Simulation summary

## Cu2Eu2NaP3 (R-3m)
PBE results
formation energy: -0.78 eV per atom

## Cr2ScMn3O9 (P63cm)
HSE06 results
band gap by HSE06: 2.56 eV

## AlInMnTe4 (I-4)
HSE06 results
calculated band gap: 1.96 eV

## La2YGa4Cl (I4/mcm)
PBE results
volume: 22.9 Å³ per atom

## CrB-type SrSi (Cmcm)
r²SCAN results
density: 3.48 g/cm³
energy above competing phases: -50 meV/atom
cohesive energy: 3.78 eV/atom
states at Fermi level: 0.28 per eV per atom
observed: density = 3.49 g/cm³ (X-ray)

## CuLuRaSe3 (Cmcm)
HSE06 results
band gap by HSE06: 1.84 eV

## Li6O4 (P-3m1)
r²SCANh results
volume: 8.3 Å³ per atom

## CoVO4 (I-4)
r²SCAN+U results
density: 2.45 g/cm³
energy above competing phases: 116 meV/atom

## Ca3Os2Ga2Si4 (Immm)
r²SCAN results
volume: 19.3 Å³ per atom

## PdNa2K2H4 (I4mm)
r²SCAN results
electronic permittivity by r2SCAN: 5.17

## titanium dioxide-II
r²SCANh results
net magnetic moment: 0.00 μB per atom

## Al2Rh2V (P4mm)
r²SCAN results
formation energy: -0.93 eV per atom